Computed values

In2Ga2N3As [Pm] was studied in PET-MAD-S 1.6 (machine-learned potential) (remark: without LO-TO splitting), where its highest Γ-point phonon frequency equals 713 cm-1.
MnN2Se2 [P-3m1] (ε_biax = +3% in the (0001) plane, all other strains zero) was studied in r2SCAN+rVV10, where its average nearest-neighbour interatomic distance equals 1.945 Å, its shortest N–X distance (X in the first shell) equals 1.108 Å and its longest N bond length in the first coordination shell equals 1.108 Å.
Within DFT-r2SCAN, LaRhPtSi2 [P4/nmm] is found to have a volume per atom of 17.9 Å3/atom.
Within vdW-DF-C09, MgCdCl2 [P63/mmc] is found to have a volume per atom of 25.0 Å3/atom.